First-principles data

Cd₂HgO₃ (space group R-3m, rhombohedral) by DD-r²SCANH with spin-orbit coupling -> smallest vertical gap relative to the band gap E_g, both from DD-r2SCANH 0.17 eV